First-principles data

1. hydroxylated monoclinic ZrO2(-111) facet bearing 4.5 bridging OH groups per square nanometer, reaction O-H* + MoCp2H2 → O-MoH2(C5H5)* + CpH (MoCp2H2 = bis(cyclopentadienyl)dihydridomolybdenum), supercell area 1.33 nm², p_gas = 10 Pa: transition-state theory on HSE06-D3(BJ)//r2SCAN+rVV10 (remark: r2SCAN+rVV10 missed its lab check on sticking probabilities; includes a rearrangement of the surface) kB T² d ln k/dT for the reaction from the adsorbed state at 250 °C 1.46 eV, log10 of the surface reaction rate constant relative to the adsorbed state, k in s⁻¹, T = 250 °C -1.4
2. amorphous In-Ga-Zn oxide (In:Ga:Zn = 10:1:1), H atom (neighbours In at 1.76 Å (which has 4 O), In at 2.13 Å (5 O); nearest O at 2.84 and 2.86 Å) at interstitial H (charge -1; as H on metal; nearest metals In at 1.8 Å, In at 2.1 Å, Ga at 2.9 Å, In at 3.6 Å and In at 3.7 Å): HSE06 on r2SCAN geometries (remark: such values missed their lab check, which had only other elements; a learned potential made the glass; usually not the lowest form at this charge) C_Q (e²qQ/h) of ²H 0.056 MHz, EFG asymmetry parameter η 0.36
3. t-phase ZrO2 (space group P42/nmc) with 6.25 cation% In and 6.25 cation% Nb, σ = 0, single SQS configuration, Zr28In2Nb2O64: PBEsol (remark: not checked against measurements) shortest pseudocubic lattice parameter 5.068 Å, bpc (apc ≤ bpc ≤ cpc) 5.072 Å, largest of the three pseudocubic cell lengths 5.206 Å
4. HfCp(NMe2)3 adsorbed on bare Co(0001), 0.68 intact molecules per nm²: r2SCAN+rVV10 surface deformation energy 0.75 eV, distortion energy of the adsorbate, E_dist,ads 1.39 eV, interaction energy of the deformed adsorbate and surface -4.41 eV, adsorption energy contribution from nonlocal vdW correlation -1.36 eV
5. CH2CHC(O)CHCHCHC(ads) on Rh(111): RPBE//rev-vdW-DF2 (remark: the same calculation in rev-vdW-DF2 missed its lab check) E_f [CH4(g)/H2O(g)/H2(g) reference] 9.40 eV
6. Mo2N(001) slab (β phase, Mo/N termination) with CH3NCH adsorbed: RPBE//rev-vdW-DF2 (remark: the same calculation in rev-vdW-DF2 missed its lab check) E_f [CH4(g)/NH3(g)/H2(g) reference] 2.33 eV
7. Si40O40N18C10H14 model of amorphous SiOCN with 11 at.% hydrogen, reaction Si-O + NH3 → Si-NH2 + H-O of one molecule with one Si-O bond, single typical site: bond length 1.62 Å, Si under attack with 3 O and 1 N neighbors, departing O with 2 Si neighbors and a bond angle of 120°: r2SCAN+rVV10 (remark: not checked against measurements; the glass is a bond-switching model) E(pre-reaction complex) − E(empty glass) − E(free molecule) -0.61 eV
8. proton sitting on O at the 180° domain wall parallel to (110) in the polar orthorhombic Pca2₁ phase of Hf0.5Zr0.5O2, with the tetragonal pattern reversed and the polar layers in register, cations ordered in planes that alternate along c, charge +1, defect at (0.25, 0.25, 0.25) of the non-polar parent's cell, 4-fold O site, one defect per 74 Å² of wall, wall moving with oxygen crossing the cation plane: HSE06 on r2SCAN+rVV10 geometries (remark: not checked against measurements; depends on the cell's width) ΔE‡ for motion of the undefected domain wall, same area of wall 0.283 eV
9. pair of neutral Fe and I atoms in vacuum, classical trajectories on the repulsive branch of the lowest potential curve found, at the stated c.m. energy: scalar-relativistic LDA (remark: not checked against measurements) momentum-transport cross section for collisions at 100 eV 4.39 Å², momentum-transport cross section for collisions at 300 eV 2.79 Å², momentum-transport cross section for collisions at 1000 eV 1.50 Å², momentum-transport cross section for collisions at 3000 eV 0.793 Å²
10. bare β-Si3N4(0001), C atom (in C9H24HfN3; bonded to 3 H, N and Hf) of the adsorbed product of the step Hf(NEtMe)4 → Hf(NEtMe)3* + NEtMe*, coverage 0.67 per nm²: r2SCAN on r2SCAN+rVV10 geometries (remark: the surface is metastable, as it has a lower form; the product may have lower forms) Bader effective charge of carbon in the ground state 0.17 e, Bader charge of C with the core hole (hole charge included) -0.84 e, ΔN_Bader of the adsorbate (core-hole state minus ground state, overestimates charge transfer) 0.21
11. gas-phase dissociative electron attachment e⁻ + SiH2Me → SiH2⁻ + CH3: ωB97M-V//ωB97X-D3(BJ) (remark: not checked against measurements) reaction threshold energy from thermochemistry at 0 K 1.69 eV
12. a-InGaZnO4 model prepared by cooling at 3 K/ps, Ga atom (bonded to 4 O; 2.72 Å from the defect) at an O vacancy (charge +2; the missing O was bonded to 3 Ga; nearest metals Ga at 1.7 Å, Ga at 2.1 Å, Ga at 2.7 Å, Ga at 2.7 Å and In at 3.3 Å): LAK on r2SCAN geometries (remark: such values missed their lab check; a learned potential made the glass; includes a lasting rearrangement of the glass) ⁷¹Ga quadrupole coupling constant (C_Q) -11.0 MHz